DFT results

[r2SCAN] rhombohedral CaIn₂GeO₆ (space group R3, #146), R3 ordering, 60% unlike pairs: calculated bandgap = 1.6 eV
[MACE-MPA-0 (machine-learned potential)] cubic TiRhCoCu (space group F4̄3m, #216) (remark: without LO-TO splitting): highest phonon wavenumber at q = 0 (without LO–TO splitting) = 221 cm-1